First-principles data

| Crystal | Symmetry | Theory | Volume [Å³ per atom] |
|---|---|---|---|
| Ge$_{5}$C$_{7}$ | Cm, #8 | PBEsol | 11 |